HSE06 hybrid DFT gives Sr4Ir4Ga2SiGe [I4mm, No. 107] a formation energy from the elements of -0.7 eV atom⁻¹.

DFT (PBEsol) gives TaCo3 [R-3m, No. 166] a formation energy from the elements of -0.3 eV atom⁻¹.

r2SCAN meta-GGA gives CuVF6 [R-3, No. 148] a formation energy from the elements of -2.6 eV atom⁻¹.

PET-OMat-S (machine-learned potential) predicts that Ru5NiAl6 [Cmmm, No. 65] has a formation energy from the elements of -0.7 eV atom⁻¹.

DFT (PBEsol) predicts that La2Au2AlInGa4 [Pmm2, No. 25] has a formation energy from the elements of -0.7 eV atom⁻¹.

OFR2 gives LiH3NBr [P2_1, No. 4] (remark: doubtful: it includes the strain energy of another functional's geometry) a formation energy from the elements of -0.8 eV atom⁻¹.

r2SCAN meta-GGA gives TaV2Ni6Zn3 [Cmmm, No. 65] a formation energy from the elements of -0.2 eV atom⁻¹.

r2SCAN meta-GGA predicts that Ca2Sn4BiSb3 [Pm, No. 6] (remark: doubtful: it includes the strain energy of another functional's geometry) has a formation energy from the elements of -0.3 eV atom⁻¹.